Calculated properties

Task: estimate the HSE06 result for Al on Ga's site next to Be on Ga's site in wurtzite GaN (P63mc) (net spin 1 μB at charge 0 and 0 μB at charge -1) (remark: from an extrapolated curve; such values missed their lab check).
Answer: E(q = 0, R<sub>eq</sub> of q = -1) − E(q = 0, R<sub>eq</sub> of q = 0) 0.92 eV and Huang–Rhys factor on the q = 0 potential energy surface, starting from the q = -1 structure 23

Q: What does rev-vdW-DF2 give for the band of the Hf-N stretch of N bonded to two C and Hf (mixed with the N-C stretch of CH2 bonded to C and N; the lower in wavenumber of 2 such; one mode per cell) at the reacting site after the step Ge-H* + Hf(NEtMe)4 → Ge-Hf(NEtMe)3* + HNEtMe on Ge(100)-(2×1) with the dangling bond of each dimer atom saturated by H (lateral cell size 1.3 nm²) (remark: the product may have lower forms)?
A: The ⟨d⟩ of the stretching bonds is 2.015 angstrom.

Q: What does HSE06 give for the N<sub>O</sub>–Na<sub>i</sub> complex in α-quartz silica (charge +1, spin 1/2, about C1 symmetry, nucleus: O with 2 Si at 1.60 to 1.61 Å, 2.69 Å from the atom with the most spin)?
A: The isotropic ¹⁷O hyperfine constant A<sub>iso</sub> is -2.63 MHz, the uniaxial hyperfine constant b of the oxygen-17 nucleus (A∥ = a + 2b) is -3.81 MHz, the C<sub>Q</sub>(¹⁷O) is -5.32 MHz, the asymmetry parameter η is 0.15, the Voronoi atomic spin population ρ is 0.019 electrons and the p-projected spin magnetization within the atom's PAW sphere is 0.017 electrons.

Task: estimate the HSE06 result for the La<sub>Zr</sub>–Ta<sub>Zr</sub> complex in monoclinic zirconium dioxide (No. 14) (charge -1, spin 1/2, about C1 symmetry, nucleus: Ta with 7 O at 1.99 to 2.25 Å, part of the defect and with the most spin).
Answer: Voronoi atomic spin population ρ 0.644 electrons, s contribution to the site's PAW-sphere spin magnetisation 0.077 electrons, p-projected spin magnetization within the atom's PAW sphere 0.001 electrons, integrated d spin density inside the atomic PAW sphere 0.638 electrons and atomic f spin population ρ<sub>f</sub> (PAW sphere) 0.001 electrons

Q: What does r2SCAN with HSE06 band edges give for H<sub>O</sub> in ordered Mg<sub>0.5</sub>Zn<sub>0.5</sub>O (No. 26) (ordered alloy, 2a site coordinated by 2 Mg and 2 Zn at an average distance of 1.98 Å, under the growth conditions most favorable for this defect, Δμ_H = -0.71 eV and Δμ_O = -3.28 eV relative to the elemental phases) (remark: the host itself is unstable; the chemical potentials are unsure; not checked against measurements)?
A: The E<sub>f</sub>(q = +1, E<sub>F</sub> = E<sub>VBM</sub>) is -0.98 eV and the midgap formation energy is 0.96 eV.

Q: What does ωB97M-V/SMD//B3LYP-D4 give for the aqueous cleavage of the Ge-O bond of Ge(OH)3-OSiH3 (a cluster model of SiGe's oxide) by acid hydrolysis with H3O⁺ (4 further explicit waters, etchant at 1 mol/L, associative path) (remark: this method missed its lab check; in ωB97M-V/SMD it lies below a neighboring minimum, so is no barrier from that side; probably too high, as the hydronium must stay beside the bond)?
A: The G(TS3, H transfer) − G(isolated reactants) at 25 °C is 50.6 kJ mol⁻¹ and the TS4 Gibbs energy ΔG referenced to the separate reactants at 25 °C (Ge–O bond rupture) is 52.0 kJ mol⁻¹.

Q: What does HSE06 give for interstitial H in zinc-blende InP (F-43m) (charge 0, spin 1/2, about C3v symmetry, nucleus: In with 4 P at 2.54 to 2.57 Å and 1 H at 2.77 Å, 4.22 Å from the atom with the most spin, mean of 3 alike) (remark: this charge is never the stable one)?
A: The Voronoi atomic spin population ρ is 0.016 electrons, the s contribution to the site's PAW-sphere spin magnetisation is 0.007 electrons, the p-projected spin magnetization within the atom's PAW sphere is 0.009 electrons and the integrated d spin density inside the atomic PAW sphere is 0.002 electrons.

Q: What does rev-vdW-DF2 give for the reaction Si2Cl6* → 2 SiCl3* on Si-terminated tetragonal MoSi2(112) precovered with 2.4 (CH3)3CN per nm² (1.65 nm² cell) (remark: this method missed its lab check on clean surfaces' barriers; the clean surface's value is doubtful; only an estimate, as no saddle converged; the clean surface's cell may differ in width; it binds differently on the clean surface)?
A: The E<sub>TS</sub>(covered) − E<sub>TS</sub>(clean), both relative to the gas phase is 1.05 eV.

Task: estimate the PBEsol on r2SCAN+rVV10 geometries result for a free-standing (101) slab of tetragonal (P42/nmc) HfO<sub>2</sub> with 6 cation layers (indexed on a 3.6 × 3.6 × 5.2 Å cell, with 2 H2O taken up on each face, doped with 1 Ti for Hf per 45 Å² cell, dopants in the second cation layer at the face with the lower vacuum level before doping) (remark: the same calculation in r2SCAN+rVV10 missed its lab check; the doped film is only metastable).
Answer: E<sub>seg</sub> (vs. middle of the film, negative = favorable) -0.133 eV per Ti

Task: estimate the r2SCAN result for amorphous indium tungsten zinc oxide (In:W:Zn = 3:1:2 in atomic ratio) with interstitial hydrogen (charge -1, H bonded to an O whose In neighbours lie at 2.20, 2.22, 2.36 Å, next O at 1.84 Å from the H) (remark: a learned potential made the glass; this method's wavenumbers just missed their lab check).
Answer: harmonic ν(O-H) 3464 cm-1, interatomic distance of the O–H bond 0.978 angstrom and net charge on H by Bader partitioning 0.60 e

Task: estimate the HSE06 result for W on Hf's site next to a vacancy of Hf in monoclinic HfO2 (P21/c) (charge -3, spin 1/2, about C1 symmetry, nucleus: Hf with 7 O at 2.06 to 2.25 Å, 3.48 Å from the atom with the most spin) (remark: hardly checked against measurements for such a metal; the isotropic part lacks core polarization).
Answer: smallest-magnitude principal value of the ¹⁷⁷Hf hyperfine tensor 8.56 MHz, intermediate-magnitude principal value of the ¹⁷⁷Hf hyperfine tensor 9.17 MHz and largest-magnitude principal value of the ¹⁷⁷Hf hyperfine tensor 9.18 MHz

Task: estimate the r2SCAN result for a free-standing 0.88 nm thick (110) film of Os2Al3 (I4/mmm) (4 atomic layers, 300 K, current along [1-1-1]) (remark: not checked against measurements).
Answer: width-normalized ballistic conductance 5.93 G₀/nm, Sharvin conductance per unit area 0.523 ×10¹⁵ S/m², ballistic G/A as a fraction of the bulk value 1.74 and conductivity ratio σ/σ<sub>bulk</sub> assuming equal, constant relaxation times 1.27

Task: estimate the PBEsol + dilute-defect thermodynamics with r2SCAN vibrations result for Si on W's site in WSi2 (I4/mmm) (remark: not checked against measurements; may not be converged with the cell's size).
Answer: log10 of the equilibrium defect concentration per lattice site at 400 °C in the stoichiometric crystal -25.9, log10 of the equilibrium defect concentration per lattice site at 400 °C with 0.2 at.% excess Si -7.6 and log10 of the equilibrium defect concentration per lattice site at 400 °C with 0.2 at.% excess W -55.4

Task: estimate the r2SCAN+rVV10 result for tetragonal (P42/nmc) HfO2 with Ho on 12.5% of the cation sites and compensating vacancies on 3.12% of the O sites (stress-free, one quasi-random Hf28Ho4O62 cell) (remark: the tetragonal cell is distorted, and is tetragonal only on average).
Answer: effective number of nearest neighbors of Ho 7.8, mean bond distance of Ho to its bonded neighbours 2.334 angstrom, effective number of nearest neighbors of Hf 6.7, mean bond distance of Hf to its bonded neighbours 2.135 angstrom, effective number of nearest neighbors of O 3.5 and mean bond distance of O to its bonded neighbours 2.154 angstrom

Q: What does r2SCAN-D4 on a saddle from the learned potential OrbMol-v2 give for the gas-phase protolysis MoHCp(CO)3 + CH3OH → Mo(CH3O)Cp(CO)3 + H2 (remark: not checked against measurements; DFT didn't confirm this saddle)?
A: The E<sub>el</sub>(TS) − ΣE_el(isolated reactants) for the singlet path is 203.4 kJ mol⁻¹.

Q: What does HSE06 give for a Ga atom (bonded to 3 N at 1.99 to 2.05 Å; 1.8 Å from the defect's centre; 0.6 Å into the GaN from the interface at the Ga face (0001) of GaN) at an O vacancy (charge 0; 1.1 Å into the amorphous Al2O3 from the interface at the Ga face (0001) of GaN) in a stack of Al<sub>2</sub>O<sub>3</sub> on (0001)-oriented GaN (remark: one small model of the interface; the glass has partly ordered)?
A: The Ga IAO charge (ground state) is 0.56 e.

Q: What does r2SCAN with semicore states give for an O atom (bonded to 4 In at 2.08 to 2.26 Å) in indium zinc oxide (amorphous, 5 In per 1 Zn) (pristine, quenched model 7) (remark: such values missed their lab check; a learned potential made the glass)?
A: The C_Q (e²qQ/h) of ¹⁷O is -2.22 MHz.

Task: estimate the transition-state theory on RPBE//r2SCAN+rVV10 result for the reaction Ti(NMe2)3* → Ti(NMe2)2* + NMe2* (further dissociation; following Ti(NMe2)4 → Ti(NMe2)3* + NMe2*; the grafted Ti is bonded to three N of the surface) on bare β-Si3N4(0001) (periodic cell with a 1.50 nm² cross section) (remark: not checked against measurements; the saddle may be that of another motion).
Answer: log10 of the unimolecular rate constant in s⁻¹ from the start of the path, 100 °C 4.6, log10 of the unimolecular rate constant in s⁻¹ from the start of the path, 200 °C 6.4, log10 of the unimolecular rate constant in s⁻¹ from the start of the path, 300 °C 7.5 and log10 of the unimolecular rate constant in s⁻¹ from the start of the path, 400 °C 8.4

Task: estimate the HSE06 result for the Se<sub>Si</sub>–Se<sub>Si</sub> complex in diamond cubic silicon (No. 227) (lowest-energy structure taken separately for each charge).
Answer: double donor level (2+/1+) above E<sub>v</sub> 0.75 eV, pressure coefficient of ε(+2/+1) − E<sub>V</sub> -9 meV/GPa and pressure coefficient of the depth of the (+2/+1) charge transition level below the conduction band edge -8 meV/GPa

Q: What does PBEsol give for adsorbed atomic N on the (110) surface of W (Im-3m) (unreconstructed, with the step along [1-11], on the vicinal (5 4 -1) surface with terraces 11.6 Å wide, one N per 8.2 Å of step, with N at the step, bonded to 2 W of the step's edge and 1 W of the step's foot) (remark: not checked against measurements; on a coarse k-mesh; may be a saddle)?
A: The energy above the most favorable binding site at the step is 0.22 eV.

Q: What does PBEsol on r2SCAN+rVV10 geometries give for the Sr<sub>5</sub>Hf<sub>4</sub>O<sub>13</sub> member of the Ruddlesden-Popper homologous series (cell and ions fully relaxed at 0 GPa, Cmc2₁, Ruddlesden-Popper prototype axes ordered a ≤ b) (remark: this method missed its lab check)?
A: The high-frequency dielectric constant along a is 4.32, the high-frequency relative permittivity ε<sub>∞</sub> in the b direction is 4.32 and the high-frequency relative permittivity parallel to the c axis is 4.29.

Task: estimate the r2SCAN+rVV10 result for a Pca2_1 Hf<sub>0.5</sub>Zr<sub>0.5</sub>O<sub>2</sub>(001) ferroelectric capacitor with Si-terminated CoSi<sub>2</sub>(001) electrodes under short-circuit boundary conditions (8 cation planes thick, ordered alloy, fluorite-type CoSi2 strained to fit the film, abrupt single-domain model, polarization counted from cubic fluorite, with 1 O added for each outermost cation at its top interface) (remark: not checked against measurements; the electrode is strained by up to 5.1%; an electrode reconstructed).
Answer: Φ<sub>Bn</sub>(P↑) − Φ<sub>Bn</sub>(P↓), averaged over both interfaces -0.14 eV, energy of the up-polarized state relative to the down-polarized state -0.11 J/m^2 and top-electrode voltage at which both polarization states are equally stable (to first order) 0.10 V

Q: What does r2SCAN give for a (311) slab of C (carbon) (No. 227) (18.2 Å slab, cut between atomic planes 0.80 Å apart, reconstructed in a cell of 4.36 × 5.03 Å at 107°, for the outermost C atom)?
A: The net Bader charge is 0.04 e, the nearest-neighbour C-C distance, smaller of 2 distinct values is 1.363 angstrom and the nearest-neighbour C-C distance, larger of 2 distinct values is 1.366 angstrom.

Q: What does transition-state theory with Eckart tunneling on ωB97M-V//ωB97X-D3(BJ) give for the gas-phase ligand exchange Ta((CH3)3CN)(N(CH3)2)3 + SiH(CH3)3 → TaH((CH3)3CN)(N(CH3)2)2 + Si(CH3)3(N(CH3)2) (remark: not checked against measurements)?
A: The log10 of the per-collision reaction probability at 100 °C in the high-pressure limit is -14.1, the log10 of the per-collision reaction probability at 200 °C in the high-pressure limit is -12.7, the log10 of the per-collision reaction probability at 300 °C in the high-pressure limit is -11.8 and the log10 of the per-collision reaction probability at 400 °C in the high-pressure limit is -11.1.

Task: estimate the rev-vdW-DF2 result for Ta on S's site in free-standing monolayer 2H-MoS2 (remark: a lower bound, as the guest's own compounds aren't counted; not checked against measurements).
Answer: energy of formation when neutral, molybdenum-rich, taking tantalum from its bcc crystal 3.53 eV and energy of formation when neutral, sulfur-rich, taking tantalum from its bcc crystal 4.87 eV

Task: estimate the HSE06 result for W<sub>Ga</sub> in monoclinic gallium(III) oxide (charge +1, spin 1, on the Ga site with 6 O at a mean 2.00 Å, about C1 symmetry, nucleus: Ga with 4 O at 1.83 to 1.85 Å, 3.38 Å from the atom with the most spin).
Answer: nuclear quadrupole coupling constant (NQCC) of gallium-69 15.4 MHz, asymmetry parameter η 0.40, Voronoi atomic spin population ρ 0.006 electrons, s contribution to the site's PAW-sphere spin magnetisation 0.004 electrons, p-projected spin magnetization within the atom's PAW sphere 0.003 electrons and integrated d spin density inside the atomic PAW sphere 0.001 electrons

Task: estimate the harmonic transition-state theory on RPBE//rev-vdW-DF2 result for the surface reaction Co(PF<sub>3</sub>)<sub>4</sub>_ads → Co(PF<sub>3</sub>)<sub>3</sub>_ads + PF<sub>3</sub>_ads over Co(0001).
Answer: log10 of the forward rate constant in s⁻¹ at 200 °C 5.1, log10 of the forward rate constant in s⁻¹ at 300 °C 6.5 and log10 of the forward rate constant in s⁻¹ at 400 °C 7.5

Q: What does HSE06 give for the N<sub>P</sub>–V<sub>P</sub> complex in zinc-blende gallium phosphide (charge 0, spin 1/2, about C1 symmetry, nucleus: P with 4 Ga at 2.35 to 2.45 Å, 2.45 Å from the atom with the most spin) (remark: this charge is never the stable one; the isotropic part lacks core polarization)?
A: The smallest-magnitude principal value of the ³¹P hyperfine tensor is 135 MHz, the ³¹P principal hyperfine coupling constant (intermediate in magnitude) is 138 MHz and the largest-magnitude principal value of the ³¹P hyperfine tensor is 190 MHz.

Task: estimate the r2SCAN with semicore states result for a Zn atom (bonded to 4 O at 1.95 to 1.99 Å) in indium zinc oxide (amorphous, 1 In per 5 Zn) (pristine, quenched model 3) (remark: such values missed their lab check; a learned potential made the glass).
Answer: ⁶⁷Zn quadrupole coupling constant (C_Q) 20.4 MHz

Q: What does HSE06 at r2SCAN's lattice give for the B<sub>C</sub>–V<sub>C</sub> complex in 3C-silicon carbide (3C, q = +1, Cs symmetry)?
A: The ⟨d(B–Si)⟩ over 3 Si neighbors of the defect B is 1.900 angstrom.

Q: What does r2SCAN with half a core hole give for an O atom (neighbours Zn at 1.82 Å (which has 3 O), Zn at 1.98 Å (4 O), Zn at 2.03 Å (4 O), Zn at 2.03 Å (4 O); 3.03 Å from the defect) at an O vacancy (charge +2; the missing O was bonded to 5 Zn; nearest metals Zn at 2.3 Å, Zn at 2.3 Å, Zn at 2.4 Å, Zn at 2.6 Å and Zn at 2.7 Å) in gallium zinc oxide (amorphous, 1 Ga per 5 Zn) (broadening width 1 eV, energies corrected to reproduce the experimental peak in ZnO) (remark: not checked against measurements; a learned potential made the glass; includes a lasting rearrangement of the glass)?
A: The O K-edge absorption intensity at the top of peak 1 of 4 (as a cross section) is 1.07 Mb, the O K-edge XAS peak cross-section (peak 2 of 4) is 1.07 Mb, the oxygen K-edge X-ray absorption cross section at peak 3 of 4 is 0.64 Mb and the oxygen K-edge X-ray absorption cross section at peak 4 of 4 is 0.58 Mb.

Q: What does r2SCAN give for an additional gallium atom in the amorphous La<sub>2</sub>O<sub>3</sub> matrix (q = +3, ensemble mean over amorphous models, lowest-energy site in each) (remark: this method missed its lab check; a learned potential made the glass)?
A: The NN distance around Ga is 1.83 angstrom.